Simulation summary

hafnon (hafnium silicate), Hf-site vacancy paired with antisite Si on the Hf sublattice, charge -1, spin 1/2, about C1 symmetry, nucleus: Hf with 8 O at 2.08 to 2.30 Å, 4.24 Å from the atom with the most spin by HSE06 (remark: the isotropic part lacks core polarization) → ¹⁷⁷Hf HFC principal value Aii (lowest in magnitude) -1.09 MHz, hafnium-177 hyperfine interaction tensor eigenvalue with the middle absolute value -1.45 MHz, principal component of A(¹⁷⁷Hf) with the largest absolute value -1.54 MHz
monoclinic HfO2(-111) after chlorination, with terminal and bridging Cl densities of 2.3 and 6.9 per nm², recoil ejection of O from the surface, O recoil perpendicular to and away from the surface, site 3.14 Å below the outermost atom, 4 O–Hf surface bonds, cell area 1.31 nm², 0 K by r2SCAN molecular dynamics (remark: not checked against measurements) → outward kinetic energy of the emitted oxygen atom far from the surface, estimated for a recoil of 13.65 eV 1.80 eV
Ni thermal ALD process NiCl2/CH3CH2I/H2 on Ni(111), doses: 10 Pa for 2 s then 100 Pa for 10 s then 100 Pa for 10 s, with 5 s purges by a mean-field microkinetic model on rev-vdW-DF2 (worse than guessing on published processes) (remark: this model missed its lab check; growth may be false or begin too cold, as the functionals may put it too far downhill; unlimited, CVD-like growth from an endless supply of gas) → net GPC (Ni, 400 °C) 6.2 atoms/nm²
gas-phase dissociative ionization e⁻ + SnEt4 → SnEt3⁺ + C2H5 + 2 e⁻ by CCSD(T)//ωB97X-D3(BJ) (remark: not checked against measurements) → thermochemical onset at 0 K 8.98 eV